Simulation summary

With r²SCAN, we obtain for Pca2₁ HfO2 with Ba on 3.12% and Nb on 6.25% of the cation sites (zero external stress, one Hf29Nb2BaO64 SQS supercell, one domain, index 1 for the long axis and 3 for the polar axis, pointing along P relative to fluorite) (remark: not checked against measurements) a stiffness tensor element c44 of 89 GPa, a stiffness tensor element c55 of 84 GPa and a stiffness tensor element c66 of 125 GPa. Calculations on a single nickel atom on the ruthenium (0001) surface covered by a full monolayer of hydrogen at fcc hollow sites with transition-state theory on RPBE with r2SCAN+rVV10's prefactor (remark: the same calculation in r2SCAN+rVV10 missed its lab check on barriers) yield a rate constant k_hop(25 °C) per path, easiest direction of 2.2e+06 s⁻¹, a rate constant k_hop(100 °C) per path, easiest direction of 3.8e+07 s⁻¹, a rate constant k_hop(250 °C) per path, easiest direction of 9.6e+08 s⁻¹ and a rate constant k_hop(400 °C) per path, easiest direction of 5.7e+09 s⁻¹. With r2SCAN+rVV10//rev-vdW-DF2, we obtain for adsorbed CH3NH on Al-terminated RuAl(100) (remark: the same calculation in rev-vdW-DF2 missed its lab check) an E_f [CH4(g)/NH3(g)/H2(g) reference] of 0.02 eV. Calculations on BaPdSn3 (space group #107) (structure optimized with r2SCAN) with r2SCAN with spin–orbit coupling + Boltzmann transport with a constant relaxation time (remark: the same calculation in r2SCAN missed its lab check on Hall coefficients for a constant mean free path; a component's sign depends on the scattering that is assumed) yield a low-field ordinary Hall constant at 295 K for a field applied along the a direction (positive if hole-like) of 3.02 ×10⁻¹⁰ m³/C, a normal Hall coefficient at 295 K in a weak magnetic field parallel to c (negative for n-type conduction) of 5.27 ×10⁻¹⁰ m³/C and a directionally averaged low-field Hall coefficient R0 at T = 295 K of 3.77 ×10⁻¹⁰ m³/C. With GGA-PBEsol, we obtain for LaOs4B4 (space group #86) (structure optimized with r2SCAN) a ρλ along the a axis at constant λ of 23.7 ×10⁻¹⁶ Ω m², a (ρ₀λ)_c, constant mean free path of 16.2 ×10⁻¹⁶ Ω m² and a ρ·λ (constant-MFP model, with ρ taken as 3/Tr σ) of 20.5 ×10⁻¹⁶ Ω m². With ωB97M-V//r2SCAN+rVV10, we obtain for COS on the hydroxylated (0001) face of alpha-phase Al2O3 bearing 15.3 bridging OH nm⁻² (coverage 0.73 × 10¹⁴ cm⁻², molecular state) (remark: not checked against measurements) an adsorption energy, defined as E(adsorbate/surface) − E(surface) − E(free adsorbate) of -0.37 eV. With ωB97M-V//ωB97X-D3(BJ), we obtain for the gas-phase abstraction pathway from ZnCl2 + SiCl3 to ZnCl + SiCl4 a quantum tunnelling correction factor at 100 °C from the Eckart model for the highest transition state of 1, a quantum tunnelling correction factor at 200 °C from the Eckart model for the highest transition state of 1, a quantum tunnelling correction factor at 300 °C from the Eckart model for the highest transition state of 1 and a quantum tunnelling correction factor at 400 °C from the Eckart model for the highest transition state of 1. Calculations on Tl-substituted SiGe (F-43m, Si-site dopant fraction 6.25%, dopant concentration 1.5×10²¹ cm⁻³) (neutral dopants arranged periodically in an ordered alloy, fixed undoped r2SCAN cell, without spin-orbit interaction) with LAK on r2SCAN geometries (remark: not checked against measurements) yield a valence band edge shift due to doping (lowest split component) of -0.843 eV, a Bloch spectral weight of the lowest level of the split VBM of 18 %, a shift of the second-lowest VBM sublevel (doped − undoped) of 0.375 eV and a spectral weight (SW) of the second lowest of the levels split from the top of the valence band of 78 %.